Q: What does HISS give for the (010) surface of Sc3Ga2N5 (space group Immm) (6.7 Å film)?
A: The computed bandgap is 2.54 eV.

Task: estimate the OFR2 result for K2Pb2AsSb (space group P3m1).
Answer: computed bandgap 0.37 eV

Task: estimate the vdW-DF-C09 result for the RhScAs(001) surface (space group Pnma) (15.0 Å thin film).
Answer: computed bandgap 0.00 eV

Q: What does DD-r2SCANH give for CdRbSbBr₂Cl₄ (space group C2)?
A: The computed bandgap is 5.26 eV.

Task: estimate the r2SCAN+rVV10 result for the Al₆Au₂Pd(001) surface (space group Immm) (19.0 Å thin film).
Answer: computed bandgap 0.00 eV

Task: estimate the DFT (r2SCAN) result for a (11-20) film of HgZnS2 (about 8 Å thick (on the ordered crystal's own axes), with Te for the outermost S).
Answer: computed bandgap 1.83 eV

Q: What does SOGGA give for the (010) surface of Cu2CdSiSe3Te (space group Cm) (4.1 Å film)?
A: The computed bandgap is 1.34 eV.

Task: estimate the HSE12 result for a (100) surface slab of BiPdCa (ca. 11 Å thick, in the ordered crystal's own setting).
Answer: computed bandgap 0.00 eV

Q: What does DFT-PBEsol give for the RhV₄(010) surface (space group C2/m) (4.1 Å thin film)?
A: The computed bandgap is 0.00 eV.

Task: estimate the hybrid DFT (HSE06) result for a (010) surface slab of ZnBeS₂ (thickness ≈ 12 Å, indexed as {10-10} in the underlying hexagonal cell, Se substituted for the outermost S).
Answer: computed bandgap 3.72 eV

Task: estimate the vdW-DF-cx result for the B27 TiSi(110) surface (6.3 Å thin film).
Answer: computed bandgap 0.00 eV
As measured, bulk TiSi (Pnma) has a band gap of 0 eV (metallic, no gap).

Q: What does HSE03 give for Ir4Ni5 (space group I4/mmm)?
A: The computed bandgap is 0.00 eV.

Task: estimate the PBEsol+D3(BJ) result for the (010) surface of In2AlP3 (space group Cm) (12.2 Å film).
Answer: computed bandgap 1.14 eV

Q: What does hybrid DFT (HSE06) give for the (110) surface of Pd2NiAu3Sn6 (space group C2/m) (8.1 Å film)?
A: The computed bandgap is 0.00 eV.

Task: estimate the HSE12s result for a (0001) surface slab of Sn₂Sc₆O (ca. 10 Å thick, in the ordered crystal's own setting).
Answer: computed bandgap 0.00 eV

Task: estimate the hybrid DFT (HSE06) result for the (11-20) surface of Mg4Pd2GaAl (space group P-6m2) (8.8 Å film).
Answer: computed bandgap 0.00 eV

Q: What does DFT (r2SCAN) give for the (110) surface of Ti3Te4 (space group C2/m) (3.6 Å film)?
A: The computed bandgap is 0.00 eV.

Q: What does PBEsol+DMFT give for the Ru₄CrTi₃(110) surface (space group P4/mmm) (4.3 Å thin film)?
A: The computed bandgap is 0.00 eV.

Q: What does hybrid DFT (HSE06) give for the AlIrTh(101̄0) surface (space group P6̄2m) (6.2 Å thin film)?
A: The computed bandgap is 0.00 eV.

Q: What does DFT (r2SCAN) give for Ga₅N₃As₂ (space group C2)?
A: The computed bandgap is 0.90 eV.

Task: estimate the hybrid DFT (HSE06) result for the Pd₂AsSe(001) surface (space group P2₁/c) (14.2 Å thin film).
Answer: computed bandgap 0.00 eV

Q: What does rev-vdW-DF2 give for an isolated sheet of Sn₂HfSe₆ (space group P3̄1m) (3L)?
A: The computed bandgap is 0.15 eV.

Q: What does r2SCAN+SOC give for ordered InTe₀.₅S₀.₅ (space group R3m) (remark: doubtful: the result may owe much to the strain of another method's geometry)?
A: The computed bandgap is 0.66 eV.

Q: What does mBEEF give for the (001) surface of YAuSi (space group Pnma) (15.4 Å film)?
A: The computed bandgap is 0.00 eV.